Simulation summary

At the DFT (PBEsol) level, atomic boron adsorbed on the (0001) surface of Ru (No. 194) (unreconstructed, with the B step (close-packed, with a triangular microfacet), on the vicinal (01-19) surface with terraces 10.5 Å wide on average, between A and B steps in turn, one B per 8.1 Å of step, with B at the step, in an hcp hollow, bonded to 1 Ru of the step's edge and 2 Ru of the terrace) (remark: not checked against measurements; on a coarse k-mesh; may be a saddle) shows an energy relative to the most stable step site of 0.50 eV.